{"compound": "Hf (0001) in contact with Ga-ended Ti2GaC (0001)", "method": "r²SCAN+rVV10", "remark": "this method failed its lab check", "contact angle [degrees]": 45}
{"compound": "Bi (0001) in contact with BAs (110)", "method": "r²SCAN+rVV10", "remark": "this method failed its lab check", "contact angle [degrees]": 67}
{"compound": "TiN (001) in contact with B-ended ZrB2 (0001)", "method": "r²SCAN+rVV10", "contact angle [degrees]": 61}
{"compound": "Zn (0001) in contact with HfSiO4 (101)", "method": "r²SCAN+rVV10", "remark": "this method failed a lab check: a work of adhesion's change between two substrates", "contact angle [degrees]": 74}
{"compound": "Cd(0001) on Al2O3(0001) (corundum structure)", "method": "r²SCAN+rVV10", "remark": "this method failed a lab check: a work of adhesion's change between two substrates", "contact angle [degrees]": 58}
{"compound": "Ti(0001) on Al-ended Ti2AlC(0001) (211 MAX structure)", "method": "r²SCAN+rVV10", "remark": "this method failed its lab check", "contact angle [degrees]": 54}
{"compound": "Zn(0001) on TiO2-ended SrTiO3(001) (cubic perovskite structure)", "method": "r²SCAN+rVV10", "remark": "this method failed a lab check: a work of adhesion's change between two substrates", "contact angle [degrees]": 88}